Simulation summary

Crystal, Space group, Case, Method, Remark, Result
CuGdGe(0001) surface, P63/mmc, terminated by half a plane of Gd over CuGe, r²SCAN, -, workfunction 2.47 eV
La4N2Se2S, C2/m, "(010) surface, ending in La4N2Se2S over La4N2Se2S, from the bulk band edges", r²SCAN, -, VBM depth below vacuum 3.67 eV
CaO3Sn, R-3, Sn self-interstitial, HSE, further charges may be stable, (+4/+2) defect level above the top of the valence band 2.92 eV; (+4/+2) defect level below the bottom of the conduction band 1.88 eV; (+2/0) defect level above the top of the valence band 3.80 eV; (+2/0) defect level below the bottom of the conduction band 0.99 eV
BaN2O2Si2, Pbcn, -, r²SCAN, -, shortest Si–O bond length 1.61 angstrom; shortest Si–N bond length 1.74 angstrom; shortest Ba–O bond length 2.76 angstrom